Computed values

| formula | symmetry | system | method | remark | result |
|---|---|---|---|---|---|
| indium phosphide | - | defect pair of a Si substitutional on In and antisite P on the In sublattice (Si_{In}–P_{In}), in the q = +1 charge state | r²SCAN | such values missed their lab check, which had only other elements; one k-point can split like atoms by about 0.3 eV | P 2p XPS binding energy shift from the pristine host (initial-state approximation, one atom 1.2 Å away from the defect center) -0.12 eV; P 2p XPS binding energy shift from the pristine host (initial-state approximation, one atom 2.3 Å away from the defect center) 1.66 eV; phosphorus 2p initial-state chemical shift in binding energy, referenced to the perfect lattice and averaged over the 2 atoms in the lower-valued of 2 distinct sets lying 3.2 Å from the centre of the defect 0.59 eV; initial-state P 2p core-level binding energy shift relative to the pristine crystal, averaged over 2 atoms at 3.2 Å from the defect center (higher value of 2 inequivalent site types at that distance) 0.90 eV; indium 3d initial-state chemical shift in binding energy, referenced to the perfect lattice and averaged over the 2 atoms in the lower-valued of 2 distinct sets lying 3.4 Å from the centre of the defect 0.18 eV; initial-state In 3d core-level binding energy shift relative to the pristine crystal, averaged over 2 atoms at 3.4 Å from the defect center (higher value of 2 inequivalent site types at that distance) 0.62 eV |
| zinc-blende GaP | F-43m | Re on Ga's site, charge 0 | r²SCAN | such values missed their lab check, which had only other elements; one k-point can split like atoms by about 0.3 eV | P 2p binding-energy shift from the defect-free crystal in the initial-state approximation (average of 4 atoms 2.3 Å from the defect center) 0.09 eV; Ga 2p XPS binding energy shift from the pristine host (initial-state approximation, one atom 3.8 Å away from the defect center) -0.04 eV; Ga 2p binding-energy shift from the defect-free crystal in the initial-state approximation (average of 11 atoms 3.9 Å from the defect center) -0.04 eV |